{"formula": "surface reaction AlH(acac)(ads) → AlH(ads) + acac(ads) on Al/Ru-terminated RuAl(110)", "case": "acac: acetylacetonate", "xc": "harmonic transition-state theory on rev-vdW-DF2", "remark": "this method missed its lab check on barriers; DFT didn't follow the whole path", "log10 k_fwd (s⁻¹) at 200 °C": -3.8, "log10 k_fwd (s⁻¹) at 300 °C": -1.2, "log10 k_fwd (s⁻¹) at 400 °C": 0.7, "log10 of the reverse rate constant in s⁻¹ at 300 °C, per site at unit coverages": 7.6}
{"formula": "otherwise H-terminated Ge(110)", "case": "band of the rock of SiH3 bonded to Si (2 modes per cell) at the reacting site after the step Si2H6(g) → Si2H5* + H* (at two bonded surface atoms (bare Ge and bare Ge)), 1.4 nm² surface cell", "xc": "r2SCAN+rVV10", "remark": "not checked against measurements; the product may have lower forms", "infrared intensity per cell for polarization perpendicular to the surface [km/mol]": 11}
{"formula": "a-In–Ga–Zn–O with cation ratio In:Ga:Zn = 2:1:1", "case": "Ga atom (neighbours O at 1.95, 1.96, 1.97, 2.11 and 2.13 Å; H at 1.61 Å; nearest metal Zn at 2.77 Å; 1.61 Å from the defect) at interstitial H (charge -1; as H on metal; nearest metals Ga at 1.6 Å, In at 2.6 Å, Ga at 2.7 Å, Zn at 2.7 Å and Ga at 2.8 Å)", "xc": "DFT-r2SCAN", "remark": "not checked against measurements; a learned potential made the glass; usually not the lowest form at this charge; without the cell's charged background, about 0.2 eV higher per unit of positive charge; with the core hole its sign may differ", "initial-state Ga 1s core-level binding energy shift relative to the Ga average in the defect-free film [eV]": -0.60, "initial-state contribution to the Ga 1s binding energy shift, referenced to the same atom with no defect present [eV]": -0.31}
{"formula": "Ru60Ta15C25 as a non-crystalline solid", "case": "prepared by the melt-quenching technique", "xc": "DFT-PBEsol", "remark": "some light atoms bonded to each other; a learned potential made the glass", "density [g cm⁻³]": 12.2}
{"formula": "Hf2=O• dangling bond near the a-HfO2/1L WSe2 interface", "case": "1.2 Å into the amorphous HfO2 from interface 2, total charge 0, reaction: O-H + H′2 → O-H′ + HH′", "xc": "HISS", "remark": "one path at one site in one model; an end point may not be fully relaxed; the path dips below its start; not checked against measurements", "IS energy vs. isolated neutral passivated site + H2(g) [eV]": 0.33}
{"formula": "α-cristobalite SiO2(101) with 4.9 single silanols per nm²", "case": "O atom (in a molecule with no bond to the surface; bonded to B and C; accepting an H bond from O; one of 3 alike) of intact adsorbed B(OMe)3, coverage 0.61 per nm²", "xc": "r2SCAN+rVV10", "O-B bond distance [angstrom]": 1.37, "O-C bond distance [angstrom]": 1.44, "H···A contact length of the accepted hydrogen bond (D = O) [angstrom]": 1.85, "Δz above the uppermost heavy atom of the adsorbate-free surface [angstrom]": 1.6}
{"formula": "Si52N56H16 model of Si-rich a-SiN:H with 13% hydrogen content", "case": "reaction Si-N + HBr → Si-Br + H-N of one molecule with one Si-N bond, at one 1.74 Å bond picked for a low transition state and for a low product, with the attacked Si bonded to 2 N and 2 Si, and the leaving N to 1 H and 2 Si at angles of 113° and 138° to the bond, before the molecule comes", "xc": "r2SCAN+rVV10", "remark": "the glass is a bond-switching model", "net Bader charge of the silicon atom under attack [e]": 1.58, "leaving N Bader charge [e]": -1.96}
{"formula": "Ti(CH3)Cl3 + SiH3 → Ti(CH3)Cl2 + SiH3Cl TS (abstraction, gas phase)", "case": "on the doublet potential energy surface", "xc": "ωB97X-D3(BJ)", "length of the Ti-Cl bond being cleaved [angstrom]": 2.25, "bond order (Mayer) of the Ti–Cl bond undergoing cleavage": 0.95, "forming Si–Cl bond length [angstrom]": 2.82, "Mayer's bond order for the nascent silicon-chlorine bond": 0.20}